First-principles data

crystal & symmetry & method & remark & B0 [GPa] \\
\hline
trigonal Ba₃S₂Te & P3̄m1, trigonal & DFT-PBEsol & - & 41 \\
hexagonal Zr₂TiMnAl₃ & P6mm, hexagonal & SevenNet-l3i5 (machine-learned potential) & doubtful: this method may have relaxed the cell to another structure than the given one & 121 \\
triclinic ordered Zn₁.₅Hg₀.₅WO₄ & P1, triclinic & MACE-MPA-0+D3(BJ) (machine-learned potential) & - & 66 \\
triclinic ordered AgIn₀.₅Ga₀.₅Se₀.₅Te₁.₅ & P1, triclinic & HSEsol & - & 50 \\